In2Al4AsPSb4 (P3m1), +1.12% shear strain between [1-100] and [11-20] by SevenNet-0 (machine-learned potential) -> energy relative to the unstrained cell 0.204 meV/atom, shear stress 0.199 GPa
ZnCoO2 (Cm, No. 8) by DFT-PBE -> formation energy -1.0 eV per atom